amorphous InGaZnO₄ cooled from the melt at 3 K/ps, O atom (bonded to 2 In and 1 Ga; 3.10 Å from the defect) at an O vacancy holding two H (charge 0; as two H on metals; the missing O was bonded to 3 Ga; nearest metals Ga at 1.6 Å, Ga at 2.1 Å, Ga at 2.8 Å, Ga at 2.9 Å and Zn at 3.3 Å) | r2SCAN meta-GGA (remark: not checked against measurements; a learned potential made the glass; includes a lasting rearrangement of the glass; with the core hole its sign may differ) | initial-state O 1s core-level shift (CLS) from the mean O binding energy in the defect-free film: -0.82 eV | initial-state O 1s core-level binding energy shift relative to the same atom in the defect-free structure: 0.04 eV
amorphous In-Zn oxide (In:Zn = 2:1), O atom (bonded to 3 In and 1 Zn; 2.73 Å from the defect) at an O vacancy holding one H (charge -1; as H on metal; the missing O was bonded to 3 In and 1 Zn; nearest metals Zn at 1.8 Å, In at 1.8 Å, In at 2.2 Å, Zn at 2.9 Å and In at 3.2 Å) | r2SCAN meta-GGA (remark: not checked against measurements; a learned potential made the glass; it may ionize in a larger cell; metals trap two of the electrons, and in HSE06 such forms are almost never as stable as charge +1; without the cell's charged background, about 0.2 eV higher per unit of positive charge; with the core hole its sign may differ) | initial-state O 1s core-level shift (CLS) from the mean O binding energy in the defect-free film: -0.10 eV | initial-state O 1s core-level binding energy shift relative to the same atom in the defect-free structure: 0.03 eV
amorphous phase of In-Ga-Zn-O with 2:1:1 cation stoichiometry, O atom (bonded to 3 In and 1 Zn; 2.94 Å from the defect) at an O vacancy holding one H (charge -1; as H on metal; the missing O was bonded to 3 In and 1 Zn; nearest metals In at 2.0 Å, In at 2.1 Å, Zn at 2.3 Å, In at 2.5 Å and Zn at 3.3 Å) | r2SCAN meta-GGA (remark: not checked against measurements; a learned potential made the glass; it may ionize in a larger cell; metals trap two of the electrons, and in HSE06 such forms are almost never as stable as charge +1; includes a lasting rearrangement of the glass; without the cell's charged background, about 0.2 eV higher per unit of positive charge; with the core hole its sign may differ) | initial-state O 1s core-level shift (CLS) from the mean O binding energy in the defect-free film: -0.20 eV | initial-state O 1s core-level binding energy shift relative to the same atom in the defect-free structure: -0.17 eV
amorphous In₂O₃, O atom (bonded to 4 In; 2.74 Å from the defect) at an O vacancy (charge +2; the missing O was bonded to 4 In; nearest metals In at 2.3 Å, In at 2.5 Å, In at 2.5 Å, In at 2.6 Å and In at 3.1 Å) | r2SCAN meta-GGA (remark: not checked against measurements; a learned potential made the glass; without the cell's charged background, about 0.2 eV higher per unit of positive charge; with the core hole its sign may differ) | initial-state O 1s core-level shift (CLS) from the mean O binding energy in the defect-free film: 0.06 eV | initial-state O 1s core-level binding energy shift relative to the same atom in the defect-free structure: 0.27 eV